compound & space group & case & functional & ΔE$_f$ [eV per atom] \\
\hline
La2CdS4 & I-42d & - & r2SCAN meta-GGA & -1.9 \\
La2HfO5 & Pnma & - & r2SCAN meta-GGA & -3.8 \\
ScMgCrH6 & F-43m & - & r2SCAN meta-GGA & -0.3 \\
FeMo4S8 & P3m1 & - & DFT (PBEsol) & -0.8 \\
orthorhombic ScAlZrSe$_{5}$ & No. 31 & - & r²SCAN+rVV10 & -1.5 \\
CsFeO$_2$ & P2$_1$/c & - & r²SCAN+U & -1.7 \\
Mn5AgAs2 & Pmmn & - & r²SCAN+rVV10 & -0.3 \\
COsTa & P3 & - & r2SCAN meta-GGA & -0.4 \\
Ti3Cu3Sb4 & P63/mmc & - & r²SCAN+rVV10 & -0.2 \\
Ba$_3$La$_2$Sb$_4$ & C2/c & - & r2SCAN meta-GGA & -1.4 \\
LaY2P3 & C2/m & - & r²SCAN+rVV10 & -1.8 \\
La3Nb2Ge2 & P4/nmm & - & r2SCAN meta-GGA & -0.6 \\
PtRh2Se5 & P-1 & no spin & r²SCAN+rVV10 & -0.5 \\
Ge$_3$Ti$_2$ & Pmmn & no spin & r2SCAN meta-GGA & -0.5 \\
CdMgO$_3$Zn & P3m1 & - & r2SCAN meta-GGA & -1.9 \\
Be$_2$P$_2$Se$_4$SiZn$_3$ & Cm & - & r2SCAN meta-GGA & -0.7 \\